DFT results

Compound & Space group & Case & Functional & Remark & Phonon frequency at 50% thermal conductivity accumulation [THz] & Λ$_{ph}$ at 50% cumulative κ$_{ph}$ [nm] \\
\hline
wurtzite BeO & P63mc & Ga on Be's site, charge -1, no free-carrier scattering, 1e20 defects/cm³, 300 K, relaxation-time approximation & PBEsol (partly with r2SCAN force constants) + T-matrix and Boltzmann transport & the same calculation in r2SCAN missed its lab check on dopants that give free carriers; the defect's scattering is probably a little low & 9.5 & 28 \\
wurtzite zinc oxide & No. 186 & palladium incorporated on the zinc sublattice (Pd$_{Zn}$), charge +1, 3 unpaired electrons, no free-carrier scattering, 1e20 defects/cm³, 300 K, relaxation-time approximation & r2SCAN + T-matrix and Boltzmann transport & this method missed its lab check on dopants that give free carriers; the defect's scattering is probably a little low; leaves out scattering by the defect's spin or reorientation & 2.2 & 79 \\